Calculated properties

Q: What does DFT (PBEsol) give for substitutional Hg on the In site in AuInSn in F-43m (1 out of 8)?
A: The energy of substitution is 0.22 eV.

Q: What does HSE06 hybrid DFT give for the (101) surface of TiNb2Mo3 in P4/mmm (12.0 Å thick layer) (remark: doubtful: it includes the strain energy of another functional's geometry)?
A: The specific surface energy is 2.85 J m⁻².

Q: What does DFT (PBEsol) give for substitutional Pb on the Na site (site 1 of 2) in Na4TlI5 in Immm (1 out of 12)?
A: The total magnetization of the cell is 1 μB and the maximum local spin moment is 0.321 μB.

Task: estimate the r2SCAN+rVV10+SOC result for the (10-10) surface of Nb2PtGa3 in P6_3/mmc (13.4 Å thick layer) (remark: doubtful: it includes the strain energy of another functional's geometry).
Answer: specific surface energy 2.00 J m⁻²

Q: What does DFT (PBEsol) give for the (001) surface of ScZnIn2 in Cmcm (5.0 Å thick layer)?
A: The specific surface energy is 0.83 J m⁻².

Task: estimate the r2SCAN meta-GGA result for the (11-20) surface of BaGaSnH in P3m1 (9.0 Å thick layer).
Answer: ionization energy 3.90 eV

Task: estimate the r2SCAN+SOC result for the (110) surface of ScAu2Si in Cmcm (11.1 Å film) (remark: doubtful: it includes the strain energy of another functional's geometry).
Answer: specific surface energy 1.49 J m⁻²

Task: estimate the MACE-MPA-0 (machine-learned potential) result for W2Si in Fddd.
Answer: V/N 14.4 A^3/atom